- Al [Fm-3m], cleavage through a sheet of Ta on Al sites in the (111) plane, 3.63 Ta per nm² or 1 per 4 primitive cells of the plane, neutral cell, cut between atomic planes 2.30 Å apart, with Ta in the crystal before cleaving: r²SCAN (remark: estimated from the stress that remains) expansion perpendicular to the sheet 0.10 Å